Computed values

Within r2SCAN with HSE06 band edges, interstitial Li in orthorhombic-I zirconium oxide (space group Pbca) (remark: further charges may be stable) is found to have an ε(+/0) − Ev of 4.91 eV and an Ec − ε(+/0) of 0.46 eV.
The (110) face of chalcopyrite silver gallium diselenide (outermost layer Se, subsurface AgGa) was studied in r2SCAN+rVV10, where its surface energy γ equals 0.47 J m⁻².
The (110) surface of BaSi6ON8 (space group Imm2) (ending in half a plane of Ba over N, from the bulk band edges) was studied in DFT-r2SCAN, where its E_vac − E_VBM equals 4.94 eV.
Within r2SCAN with HSE06 band edges, the O self-interstitial in scheelite calcium wolframate (remark: further charges may be stable) is found to have an ε(+/0) − Ev of 1.12 eV, an Ec − ε(+/0) of 4.56 eV, an ε(-/2-) − Ev of 3.20 eV and an Ec − ε(-/2-) of 2.49 eV.
The (110) surface of ScIn(PO4)2 (space group I-4m2) (ending in 2 O over InP, from the bulk band edges) was studied in DFT-r2SCAN, where its E_vac − E_VBM equals 8.39 eV.
Ga on Ge's site in alpha-cristobalite GeO2 (space group P41212) (in the growth that favours it most) was studied in r2SCAN with HSE06 band edges, where its ΔHf (EF = E_VBM + Eg/2) equals 1.76 eV.
Within r2SCAN+rVV10, orthorhombic As2SO6 (space group P21212) is found to have a S–O nearest-neighbor distance of 1.45 Å and an As–O nearest-neighbor distance of 1.76 Å.
Within DFT-HSE06, a defect pair of Hf substituting for Al and Mg substituting for Al in alpha-aluminium oxide (remark: some electrons of Hf_Al(-2) may be the host's own) is found to have a binding energy Eb for n-type limit, EF = Ec (isolated defects minus complex) of -0.28 eV.
Within DFT-r2SCAN, a neutral missing O atom in thortveitite (scandium pyrosilicate) (space group C2/m) (2c site (0, 0, 0.5), under O-rich conditions) is found to have a defect formation energy (no ionic relaxation) of 6.67 eV and a variation of the total magnetic moment of 0.0 Bohr magnetons.
Within DFT-r2SCAN, the (110) surface of LaAuO3 (space group Pbcm) (ending in 2 O over La) is found to have a surface energy γ of 0.97 J m⁻².
A missing O atom in tetragonal tritin tetraoxide (space group P42/mbc) (Wyckoff position 8g (0.33, 0.83, 0.25)) was studied in r2SCAN with HSE06 band edges (remark: further charges may be stable), where its ε(-/2-) − Ev equals 2.27 eV and its Ec − ε(-/2-) equals 0.09 eV.
Within DFT-HSE06, the (001) face of melilite-type MgSr2Ge2O7 (outermost layer 2 Sr, subsurface 2 O, from the bulk band edges) is found to have an E_vac − E_VBM of 4.60 eV.
Within r2SCAN with HSE06 band edges, Li substituting for Zn in cubic ordered Mg0.75Zn0.25S (space group P-43m) (in the growth regime where the defect forms most readily) is found to have an E_form at the VBM (q = +1) of 1.11 eV, an E_form at the VBM (q = 0) of 1.13 eV and an E_form at the VBM (q = -1) of 2.20 eV.
Within r2SCAN with HSE06 band edges, Mg substituting for Tm in rhombohedral TmRbO2 (space group R-3m) (in the growth regime where the defect forms most readily) is found to have an E_form at the VBM (q = +1) of 1.41 eV, an E_form at the VBM (q = 0) of 1.62 eV and an E_form at the VBM (q = -1) of 2.78 eV.
Cu migration by the interstitial mechanism in WS2 (bulk 2H, charge +1) was studied in CCSD(T) embedded in RPA+ (remark: The program warned of gap_may_close; The program warned of embedding_orbital_count_uncertain and gap_may_close; this method missed its lab check), where its energy barrier for diffusion within the (0 0 1) plane equals 0.49 eV.
The N self-interstitial in monoclinic Ti3O3N2 (space group Cm) was studied in r2SCAN with HSE06 band edges, where its ZPL energy for hole capture by the -1 charge state equals 1.68 eV, its Franck–Condon relaxation energy on hole trapping by the -1 charge state equals 0.85 eV, its average phonon energy for hole capture in charge state -1 equals 65 meV, its Huang–Rhys factor (lower bound) for hole capture in the -1 charge state equals 13.1, its classical activation barrier to radiationless hole capture at a centre of charge -1 equals 0.20 eV and its peak emission energy Eem for hole capture at charge -1 (if radiative) equals 0.82 eV.